{"formula": "Li₃ScTiV₃Co₅Ge₅", "sg": "Imm2, No. 44", "xc": "r2SCAN+rVV10", "bulk modulus B_0 [GPa]": 162}